Simulation summary

formula & symmetry & system & theory & result \\
\hline
Sn4GeSi9 & No. 8 & - & r²SCAN+rVV10 & DOS near E_F (about ±0.4 eV) 0.155 states/eV per atom \\
Hf2VIn & No. 123 & Ta_V, 1 of 8 replaced & HSE06 & DOS near E_F (about ±0.4 eV) 0.730 states/eV per atom \\
HfPt6Ag & No. 123 & neutral Pt_Ag, 32 atoms/cell & GGA-PBEsol & DOS near E_F (about ±0.4 eV) 0.810 states/eV per atom \\
AuAg2Sn & I-4m2 & Cu substituting for Au, 1 in 8 & HSE12s & DOS near E_F (about ±0.4 eV) 0.210 states/eV per atom \\
Sc3Ru2Pt & No. 164 & neutral Va_Sc (next to 4 Pt and 4 Ru), 36 atoms/cell & LDA & DOS near E_F (about ±0.4 eV) 0.554 states/eV per atom \\
Hf3Fe2In & No. 123 & neutral Hf_Fe, 24 atoms/cell & AM05 & DOS near E_F (about ±0.4 eV) 0.792 states/eV per atom \\
Ga3AlN2P2 & No. 160 & C_N (next to 4 Ga), dopant: C, 25% & r²SCAN & DOS near E_F (about ±0.4 eV) 0.144 states/eV per atom \\
MnFe2Pd4Ni5 & No. 99 & neutral Va_Ni (next to 4 Fe and 8 Pd), 48 atoms/cell & GGA-PBEsol & DOS near E_F (about ±0.4 eV) 0.853 states/eV per atom; spin polarization near the Fermi level -34.26 %; M_tot per cell 55.5 μB; highest spin moment of any atom 3.512 μB \\